DFT results

When a vanadium atom occupying a niobium lattice site in NbSi2 (P6222) (chemical potentials bounded by the elemental phases or spontaneous vacancy formation, competing compounds not considered) is calculated with PBEsol on r²SCAN geometries (remark: not checked against measurements), the dissolution energy of V from bulk V (Nb-rich) is 0.47 eV and the dissolution energy of V from bulk V (Si-rich) is -1.51 eV.
We ran r2SCAN on osmium at a substitutional site in Ag (Fm-3m) (remark: not checked against measurements) and found that its heat of solution of Os from bulk osmium is 3.01 eV.
When a zirconium atom occupying a niobium lattice site in NbB2 (P6/mmm) is calculated with RPBE on r²SCAN geometries (remark: not checked against measurements), the dissolution energy of Zr with elemental bulk Zr and Nb as reference states is -0.80 eV.
We ran RPBE on r²SCAN geometries on a sodium atom occupying a molybdenum lattice site in Mo3Si (Pm-3n) (chemical potentials bounded by the elemental phases or spontaneous vacancy formation, competing compounds not considered) (remark: not checked against measurements) and found that its dissolution energy of Na from bulk Na (Mo-rich) is 3.45 eV and its dissolution energy of Na from bulk Na (Si-rich) is 3.04 eV.